DFT results

When substitutional rhodium on the carbon site in cubic TaC (No. 225) (chemical-potential range limited by precipitation of the pure elements or by vacancies forming spontaneously, without other compounds as competing phases) is calculated with PBEsol on r²SCAN geometries (remark: not checked against measurements), the solution energy of Rh under Ta-rich conditions, relative to bulk Rh is 3.66 eV and the solution energy of Rh under C-rich conditions, relative to bulk Rh is 4.09 eV. We ran rev-vdW-DF2 on an ordered monolayer of the carboxylic acid C12H24O3 (R-COOH → RCOO* + ½ H2, R = 11-hydroxyundecyl) on pristine (111) facet of Pt (5 × 10¹⁴ molecules/cm², 1 per cell) (remark: this kind of calculation missed its lab check) and found that its film thickness from the topmost atom of the uncoated substrate to the topmost atom of the monolayer, ignoring hydrogen is 15.4 Å. We ran r²SCAN+rVV10 on the reaction Si-O + HCl → Si-Cl + H-O of one molecule with one Si-O bond in bond-switching model of amorphous SiO2 at normal density (in the final state of the reaction at Si in 4-fold O coordination, cleaving a typical 1.61 Å bond to O that linked 2 Si at an angle of 146°) (remark: the glass is a bond-switching model; the attacked bond doesn't fully break) and found that its net atomic charge on the attacked Si (Bader) is 3.20 e, its net atomic charge of the leaving O from Bader analysis is -1.47 e, its net Bader charge on the reacting molecule's Cl is -0.74 e and its Bader charge q(H) of the transferred atom is 0.66 e. When the reaction H(g) → H(surface) on H-adsorbed GaN(10-10) (θ = 8.1 H/nm², initially adsorbate-free surface) (0.99 nm² surface cell) is calculated with HSE06//r²SCAN+rVV10 (remark: not checked against measurements), the mean energy change of the reaction on going from zero to this coverage is -3.24 eV. We ran transition-state theory with Eckart tunneling on ωB97M-V//ωB97X-D3(BJ) on the gas-phase conversion of WH2Cl3 to WH3Cl2 via protonolysis by H2 with release of HCl (remark: this method missed its lab check on rates; a structure keeps a stray imaginary mode; strong spin-orbit coupling is left out) and found that its log10 of the bimolecular rate constant in cm³/(molecule·s) at 100 °C (high-pressure limit) is -26.6, its log10 of the bimolecular rate constant in cm³/(molecule·s) at 200 °C (high-pressure limit) is -23.7, its log10 of the bimolecular rate constant in cm³/(molecule·s) at 300 °C (high-pressure limit) is -21.7 and its log10 of the bimolecular rate constant in cm³/(molecule·s) at 400 °C (high-pressure limit) is -20.3. When the reaction In-O + H2 → In-H + H-O of one molecule with one In-O bond in amorphous In2O3 (at one 2.23 Å bond picked as typical, with the attacked In bonded to 6 O, and the leaving O to 4 In at angles of 101°, 103° and 114° to the bond) is calculated with r²SCAN+rVV10 (remark: a learned potential made the glass; reducing the cations instead may be far more favourable; rough, as the saddle's unstable mode wasn't resolved), the ZPE(TS) − ZPE(free gas) − ZPE(empty glass) is 0.20 eV. We ran HSE06 on interstitial C near the nitrided SiO2/4H-SiC(11-20) interface (defect bonded to 1 O and 1 Si at q = +2 and to 1 O and 2 Si at q = -1, located in amorphous SiO2 5.3 Å from interface 2) (remark: one site in one model; includes a wider rearrangement of the stack; this method missed its lab check) and found that its effective electron correlation energy, U_eff, of the defect in charge state +1 is -0.57 eV and its effective electron correlation energy, U_eff, of the defect in charge state 0 is 3.55 eV. We ran transition-state theory on r²SCAN+rVV10 on the etch step (*Ge)GeF3 + HCl(g) → *GeH + GeClF3(g) (HCl breaking the last Ge-Ge back bond; once the site has reacted with 2 HF) on Ge(111) surface with each topmost Ge atom bonded to one H atom (1.25 nm² surface cell) (remark: this method missed its lab check on barriers) and found that its log10 reaction rate (s⁻¹ per free site, from gas, 1 Torr, 25 °C) is -21.2, its log10 reaction rate (s⁻¹ per free site, from gas, 1 Torr, 250 °C) is -10.7, its log10 reaction rate (s⁻¹ per free site, from gas, 1 Torr, 600 °C) is -5.0, its common logarithm of the rate coefficient in s⁻¹ for crossing the barrier from the adsorbed state at 25 °C is -16.6, its common logarithm of the rate coefficient in s⁻¹ for crossing the barrier from the adsorbed state at 250 °C is -4.2 and its common logarithm of the rate coefficient in s⁻¹ for crossing the barrier from the adsorbed state at 600 °C is 2.5. We ran RPBE on rescaled r²SCAN geometries on the V_Zr–F complex in hexagonal ZrB2 (No. 191) (remark: not checked against measurements) and found that its log₁₀(N_vac/N_host) for a trapped F fraction of 0.5 at T = 100 °C is -44.6, its log₁₀(N_vac/N_host) for a trapped F fraction of 0.5 at T = 400 °C is -25.4 and its log₁₀(N_vac/N_host) for a trapped F fraction of 0.5 at T = 800 °C is -16.5. We ran rev-vdW-DF2 on the reaction Ni(iPr-amd)2* → Ni(iPr-amd)* + iPr-amd* on Ni/Si-terminated NiSi(111) precovered with 0.6 iPr-amd per nm² (1.54 nm² cell, iPr-amd: N,N'-diisopropylacetamidinate) (remark: this method missed its lab check on clean surfaces' barriers; the surface itself rearranges; the layer rearranges into a higher form than its reference, and a lower one may exist; the clean surface was searched harder than the layer; DFT didn't follow the whole path; it binds differently on the clean surface; the clean surface's value is doubtful) and found that its TS energy shift, covered minus clean surface, gas-referenced is 1.50 eV. We ran HSE06 on r²SCAN geometries on an O atom (bonded to 2 In and 2 Zn; 2.75 Å from the defect) at an O vacancy (charge 0; the missing O was bonded to 1 In and 3 Zn; nearest metals In at 1.8 Å, Zn at 1.9 Å, Zn at 2.1 Å, Zn at 2.7 Å and Zn at 3.7 Å) in In-Ga-Zn oxide (amorphous, 5:1:6 metal atomic ratio) (remark: such values missed their lab check; a learned potential made the glass) and found that its NQCC C_Q for ¹⁷O is -2.11 MHz. We ran LAK on r²SCAN geometries on an O atom (neighbours Ga at 1.89 Å (which has 4 O), Zn at 2.02 Å (4 O), Zn at 2.04 Å (4 O), In at 2.13 Å (5 O); 2.64 Å from the defect) at an O vacancy (charge +2; the missing O was bonded to 2 In and 2 Ga; nearest metals Ga at 2.2 Å, In at 2.4 Å, In at 2.5 Å, Ga at 3.0 Å and Ga at 3.3 Å) in In-Ga-Zn oxide (amorphous, 2:3:1 metal atomic ratio) (remark: such values missed their lab check; a learned potential made the glass) and found that its NQCC C_Q for ¹⁷O is 3.40 MHz and its electric field gradient asymmetry parameter is 0.57. We ran DD-PBE0 on HSE06 geometries on C on O's site next to F on O's site in HfZrO4 (Pc) (polar orthorhombic phase, Hf and Zr in alternate (001) planes, charge -2, spin 1/2, on the O site with 1 Hf and 2 Zr at a mean 2.11 Å and the O site with 2 Hf and 2 Zr at a mean 2.19 Å, about C1 symmetry, nucleus: C with 2 Zr at 2.09 to 2.15 Å and 2 Hf at 2.12 to 2.14 Å, part of the defect, 4.67 Å from the atom with the most spin) and found that its ¹³C Fermi contact term a is -0.07 MHz, its anisotropic ¹³C HFC A_aniso (A∥ = A_iso + 2A_aniso) is 0.14 MHz and its site spin magnetisation (Voronoi-cell integration) is 0.000 electrons. We ran rev-vdW-DF2//r²SCAN+rVV10 on adsorbed SiH2Cl2 on clean GaSb(110) (molecularly adsorbed at 0.63 per nm²) (remark: the same calculation in r2SCAN+rVV10 missed its lab check; at best metastable, as a reacted form is lower in r2SCAN+rVV10) and found that its adsorption energy (negative if bound) is -0.39 eV. We ran HSE06 ΔSCF on r²SCAN geometries on an O atom (neighbours Ga at 1.94 Å (which has 3 O), Ga at 1.94 Å (5 O), In at 2.12 Å (6 O); 3.54 Å from the defect) at an O vacancy (charge 0; the missing O was bonded to 3 Ga; nearest metals Ga at 1.9 Å, Ga at 2.2 Å, Ga at 2.4 Å, Ga at 2.6 Å and Ga at 3.9 Å) in amorphous oxide of In and Ga in the atomic ratio 1:5 (remark: not checked against measurements; a learned potential made the glass) and found that its O 1s core-level binding energy shift relative to the O average in the defect-free film is -1.11 eV. We ran DD-PBE0 on HSE06 geometries on a beryllium–chlorine defect pair (Be_Si–Cl_C) in 4H-SiC (4H polytype, charge 0, spin 1/2, on the hexagonal site of C and the quasi-cubic site of Si, about C1 symmetry, nucleus: Be with 3 C at 1.80 to 1.81 Å and 1 Cl at 2.23 Å, part of the defect, 3.89 Å from the atom with the most spin) and found that its ⁹Be isotropic hyperfine interaction constant a is -0.03 MHz, its dipolar hyperfine coupling constant T of ⁹Be (A∥ = a_iso + 2T) is -0.10 MHz, its quadrupole interaction constant eQV_zz/h for ⁹Be is 2.05 MHz and its site spin magnetisation (Voronoi-cell integration) is 0.004 electrons. When Ag at the interface of a Σ13 (431)[-111] symmetric tilt bicrystal of fcc Cu (Cu-site substitution, solute areal density 1.02 nm⁻²) is calculated with r²SCAN + Landauer transport (remark: this method missed its lab check on pure metals' clean boundaries; may not be converged), the solute-induced increase in specific grain boundary resistance is 0.008 fΩ m², the area-specific resistance is 0.150 fΩ m², the mean electron reflection probability is 14.8 % and the Landauer conductance per unit area is 0.9856 ×10¹⁵ S/m². We ran HSE06 band edges on the r²SCAN+rVV10 line-up on a short-circuited metal-ferroelectric-metal stack of orthorhombic Pca2_1 ZrO2(001) with LaO-terminated LaNiO3(001) on both sides (8 cation layers thick, cubic perovskite LaNiO3 electrodes strained to the film, abrupt single-domain model, P relative to cubic fluorite) (remark: this method missed its lab check; the electrode is strained by up to 5.7%; an electrode reconstructed) and found that its n-type Schottky barrier with polarisation pointing away from the interface is 3.12 eV, its n-type Schottky barrier with polarisation pointing towards the interface is 2.75 eV, its hole Schottky barrier height with polarization pointing away from the interface is 2.39 eV and its Φ_p (P pointing toward the interface) is 2.76 eV. We ran ωB97M-V/SMD//B3LYP-D4 on the aqueous cleavage of the Si-C bond of SiF3-CH=CH2 (a cluster model of a low-k film, as made or after a plasma) by water (+3 explicit H2O, pure H2O, associative) (remark: this method missed its lab check) and found that its electronic energy ΔE of the prereaction complex referenced to the free reactants is -17.7 kJ mol⁻¹, its ΔE‡_el (separated reactants → TS1, Si-O bond formation) is -19.5 kJ mol⁻¹, its electronic energy of INT1 (adduct) relative to the isolated reactants is -25.5 kJ mol⁻¹, its electronic energy of the second transition state (hydrogen transfer) with respect to the isolated reactants is -16.8 kJ mol⁻¹, its INT2 (adduct) electronic energy relative to infinitely separated reactants is -32.1 kJ mol⁻¹ and its electronic energy of the third transition state relative to the separated reactants (Si-O forms, Si-C breaks and 2 H transfers) is 75.5 kJ/mol. When an In atom (bonded to 5 O at 2.08 to 2.32 Å) in In-Ga-Zn oxide (amorphous, 1:2:1 metal atomic ratio) (undefected host, quenched structure no. 5) is calculated with HSE06 on r²SCAN geometries (remark: such values missed their lab check, which had only other elements; a learned potential made the glass; the sign means little, as η is near 1), the ¹¹⁵In quadrupolar coupling constant C_Q is -200 MHz. When an O atom (bonded to 1 In and 2 Ga; to 2 In and 2 Ga without the defect; 1.73 Å from the defect) at interstitial H (charge +1; as a hydroxyl; nearest metals In at 2.4 Å, In at 2.6 Å, In at 2.7 Å, Ga at 2.8 Å and Ga at 2.8 Å) in In-Ga-Zn oxide (amorphous, 4:1:1 metal atomic ratio) is calculated with LAK on r²SCAN geometries (remark: such values missed their lab check; a learned potential made the glass; includes a lasting rearrangement of the glass), the NQCC C_Q for ¹⁷O is 3.97 MHz. When gaseous RuH(OC6H5)(C2H5)Cp(CO) is calculated with ωB97X-D3(BJ) (remark: a species has a lower, rearranged form), the dipole moment μ is 5.20 D. We ran r2SCAN on In2O3 in the Ia-3 structure with 3.12% substitution of In by As (9.5×10²⁰ cm⁻³) (periodic array of neutral dopants, site beside 6 O, at the undoped r2SCAN lattice, third-lowest competing form, site symmetry 2) (remark: not checked against measurements) and found that its ΔE with respect to the energetically preferred structure of site symmetry 1 is 0.10 eV, its mean nearest-neighbour distance of arsenic is 2.193 Å, its shortest As nearest-neighbor distance is 1.916 Å, its maximum nearest-neighbour distance of As is 2.390 Å and its off-site displacement of the arsenic atom is 0.14 Å. When a single Pd adatom on one-layer MoTe2 (non-reacted adsorption configuration) is calculated with rev-vdW-DF2 (remark: the same calculation in r2SCAN+rVV10 missed its lab check), the E_bind vs. free atom (> 0 if bound) is 2.52 eV.